Computed values

Task: estimate the Boltzmann equation in r2SCAN+D4 result for HfSi2As2S2 in P-3m1 (temperature: 300).
Answer: mean lattice thermal conductivity at 300 K by the Boltzmann equation in r2SCAN 32.38 W/(m K), lattice thermal conductivity in its worst direction at 300 K by the Boltzmann equation in r2SCAN 0.99 W/(m K), ratio of the lattice thermal conductivity in r2SCAN with dispersion forces at 300 K in the best direction to that in the worst 48.4, mean width of the phonons, as a share of their frequency, in r2SCAN with dispersion forces at 300 K 1.1 % and share of the lattice thermal conductivity that is tunnelling between modes at 300 K by the Boltzmann equation in r2SCAN 0.22 %